Crystal, Case, Method, Remark, Result
polar orthorhombic (Pca21) Hf0.5Zr0.5O2 with Lu on 6.25% of the cation sites and compensating vacancies on 1.56% of the O sites, "(001) film at +2% biaxial strain, one quasi-random Hf15Zr15Lu2O63 cell, lowest unconstrained path found for polarization reversal in 32 formula units", HSE06 on r2SCAN+rVV10 geometries, -, computed band gap (at the transition state) 5.1 eV
polar orthorhombic (Pca21) Hf0.25Zr0.75O2 with Y on 6.25% of the cation sites and compensating vacancies on 1.56% of the O sites, "zero pressure, single Zr23Hf7Y2O63 SQS realization, uniform (no nucleation or domain walls) switching through the tetragonal phase", HSE06 on r2SCAN+rVV10 geometries, -, computed band gap (at the transition state) 5.3 eV
monoclinic (P21/c) Hf0.5Zr0.5O2 with Y on 3.12% of cation sites and H on 1.56% of anion sites, "zero stress, one Zr16Hf15YO63H special quasirandom structure (SQS)", HSE06 on r2SCAN+rVV10 geometries, not checked against measurements, computed band gap (counting any defect levels) 5.4 eV
"(Y, Cl) co-doped rutile TiO2 with 1 Y replacing Ti and 1 Cl replacing O in 16 formula units", "stress-free Cm structure, most stable atomic arrangement found", DD-PBE0 on r2SCAN+rVV10 geometries, not checked against measurements; the rutile cell can't hold a distortion that may lower it, computed band gap 3.3 eV
perovskite BaTiO3:K with 2 K on Ba sites and 1 O vacancy in a 8-formula-unit supercell, "stress-free Cm structure, most stable atomic arrangement found", DD-PBE0 on r2SCAN+rVV10 geometries, not checked against measurements, computed band gap 3.8 eV
"Be+Ge co-substituted rocksalt AlN (cation-site fractions: 8.33% Be, 8.33% Ge)", "zero stress, one Al40Be4Ge4N48 special quasirandom structure (SQS)", HSE06 on r2SCAN+rVV10 geometries, this method missed its lab check, computed band gap (counting any defect levels) 4.3 eV
t-phase HfO2 (P42/nmc) with 6.25% Tm (cation-site basis) and 1.56% compensating O vacancies (O-site basis), "zero stress, one Hf30Tm2O63 special quasirandom structure (SQS)", LDA, not checked against measurements; 4f levels left out, computed band gap (counting any defect levels) 4.3 eV
"In/Gd co-doped zinc-blende AlN (4.17% In and 4.17% Gd, as fractions of cation sites)", "zero stress, one Al44In2Gd2N48 special quasirandom structure (SQS)", r2SCAN, the same calculation in HSE06 missed its lab check; 4f levels left out, computed band gap (counting any defect levels) 3.7 eV
"hexagonal Al0.67Sc0.33N (layered, basal planes fixed flat) with site occupancies of 8.33% Ti (cation) and 8.33% C (anion)", "zero stress, one Al28Sc16Ti4C4N44 special quasirandom structure (SQS)", PBEsol, the same calculation in HSE06 missed its lab check, computed band gap (counting any defect levels) 0.7 eV
"Sr/Sn co-doped zinc-blende AlN (12.5% Sr and 12.5% Sn, as fractions of cation sites)", "zero stress, one Al36Sr6Sn6N48 special quasirandom structure (SQS)", HSE06 on r2SCAN+rVV10 geometries, this method missed its lab check, computed band gap (counting any defect levels) 2.3 eV
Cr-substituted wurtzite GaN (16.7% cation-site substitution), "zero stress, one Ga40Cr8N48 special quasirandom structure (SQS)", r2SCAN, the same calculation in HSE06 missed its lab check, computed band gap (counting any defect levels) 0.2 eV
T-phase MgCl2 homobilayer with parallel AA stacking, "stacking notation starts at the bottom, capitals mark anions", HSE06 on r2SCAN+rVV10 geometries, not checked against measurements; the conduction edge is a shallow state that may depend on the vacuum's width, computed band gap 7.3 eV
polar orthorhombic ZrO2 (space group Pca2_1) with 12.5% of the cations replaced by La and 6.25% by W, "unstressed, one Zr26La4W2O64 SQS, +P to −P along the lowest unconstrained path located, 32 f.u. switched", HSE06 on r2SCAN+rVV10 geometries, -, computed band gap (at the transition state) 4.0 eV
bilayer of GaSe-type Ga2SSe (Se-Ga-Ga-S from the bottom) on GaS in AbbA BaaB stacking, "stacking listed bottom to top, anions in uppercase, layers strained to a common in-plane lattice constant", HSE06 on r2SCAN+rVV10 geometries, not checked against measurements, computed band gap 2.7 eV
layered hexagonal (held flat) AlN with Mg on 8.33% of the cation sites and Hf on 8.33% of the cation sites, "clamped to the wurtzite phase's (0001) plane at +2% biaxial strain, one quasi-random Al40Mg4Hf4N48 cell", HSE06 on r2SCAN+rVV10 geometries, this method missed its lab check, computed band gap (counting any defect levels) 3.1 eV
"B/La co-doped zinc-blende AlN (12.5% B and 12.5% La, as fractions of cation sites)", "zero stress, one Al36B6La6N48 special quasirandom structure (SQS)", HSE06 on r2SCAN+rVV10 geometries, this method missed its lab check, computed band gap (counting any defect levels) 3.3 eV
polar orthorhombic (Pca21) ZrO2 with N on 1.56% of the anion sites and H on 1.56% of the anion sites, "stress-free, Zr32O62NH cell", PBEsol, not checked against measurements, computed band gap (counting any defect levels) 3.5 eV
"S-for-anion substituted Pca21 ZrO2, 1.56% of the anion sites", "σ = 0, Zr32O63S supercell", HSE06, not checked against measurements, computed band gap (counting any defect levels) 4.5 eV
"HfSSe (S/Hf/Se, bottom to top) atop monolayer HfS2, AbC BaC stacking", "stacking listed bottom to top, anions in uppercase, layers strained to a common in-plane lattice constant", r2SCAN+rVV10, not checked against measurements, computed band gap 0.9 eV
"La/P-codoped HfO2 in the antipolar Pbca phase, 3.12 cation% La and 3.12 cation% P", "zero stress, one Hf30LaPO64 special quasirandom structure (SQS)", HSE06 on r2SCAN+rVV10 geometries, not checked against measurements, computed band gap (counting any defect levels) 5.6 eV
polar orthorhombic (Pca21) HfO2 with Lu on 6.25% of the cation sites and compensating vacancies on 1.56% of the O sites, "(001) film, -2% biaxial strain, Hf30Lu2O63 SQS cell, homogeneous polarization switching via Pbcm with O crossing the cation planes", HSE06 on r2SCAN+rVV10 geometries, -, computed band gap (at the transition state) 4.6 eV
"Mg/W-codoped ZrO2 in the antipolar Pbca phase, 3.12 cation% Mg and 3.12 cation% W", "zero stress, one Zr30MgWO64 special quasirandom structure (SQS)", HSE06 on r2SCAN+rVV10 geometries, not checked against measurements, computed band gap (counting any defect levels) 4.0 eV
"Ca-Ti co-doped h-BN-like Al0.75Sc0.25N (8.33% Ca, 8.33% Ti of cation sites), constrained to be planar", "zero stress, one Al28Sc12Ti4Ca4N48 special quasirandom structure (SQS)", HSE06 on r2SCAN+rVV10 geometries, this method missed its lab check, computed band gap (counting any defect levels) 2.1 eV
polar orthorhombic (Pca21) HfO2 with Y on 6.25% of the cation sites and Ta on 6.25% of the cation sites, "clamped to the polar phase's (001) plane at +2% biaxial strain, in its own lowest orientation, one quasi-random Hf28Y2Ta2O64 cell", HSE06 on r2SCAN+rVV10 geometries, not checked against measurements, computed band gap (counting any defect levels) 5.4 eV